Mn4AlB5 in Cmcm, orthorhombic
functional: r²SCAN
surface energy of the most stable facet and termination: 1.83 J/m2
electron work function for the energetically most favorable surface orientation and termination: 4.00 eV
aluminum share of the lowest-energy facet viewed down the surface normal: 87 %

K2MgSn in P6_3/mmc, hexagonal, elements: metals
functional: r²SCAN
E_form of the lowest-energy stoichiometric antisite pair: 1.36 eV

Li2Si4O9 in Ccc2
functional: r²SCAN
B_0: 64 GPa

MgBeF4 in P3_121, trigonal
functional: r2SCAN+rVV10
net magnetic moment μ: 0.00 Bohr magnetons per atom

NaLa7Zr6N14 in R-3, rhombohedral
functional: r²SCAN
volume per atom: 14.9 Å^3/atom

ScGaS3 in R3m, rhombohedral
functional: r2SCAN+rVV10
ρ: 3.31 g cm⁻³
cohesive energy of the solid: 4.79 eV per atom

CoReN2 in P-6m2, hexagonal
functional: r²SCAN
remark: the magnetic order is undecided
site magnetic moment (max.): 1.93 Bohr magnetons
μ_0M: 0.55 T
abs(P(E_F)): 86 %
min(E_non-FM) − E_FM: 0.0 meV per magnetic atom

Nd15Bi2O4(AsO4)15 in P1, triclinic
functional: r²SCAN
formation energy per atom: -2.45 eV per atom